Simulation summary

* rhombohedral NbNi₂Ba₃O₉ (R3m): r²SCAN+U magnetization M 0.20 Bohr magnetons per atom
* tetragonal Mg₄Mn₅As₆O₂₄ (I-4), element: Mg: r²SCAN+U E_hull after complete Mg extraction 128 meV per atom